Simulation summary

manganous oxide (space group I-4m2, tetragonal) was studied in r²SCAN+U, where its shear elastic modulus equals 27 GPa and its modulus of elasticity equals 75 GPa. In the lab, MnO (cubic, Fm-3m) shows a Young's modulus of 173 GPa (polycrystal, 293 K). In the lab, MnO (rock salt, Fm-3m) shows a shear modulus of 69 GPa (280 K, Hill average of single-crystal constants, pulse ultrasonics).
Within DFT (r2SCAN), Al3 Mn1 Ta2 (space group P63/mmc, hexagonal) is found to have a shear elastic modulus of 119 GPa and a modulus of elasticity of 287 GPa.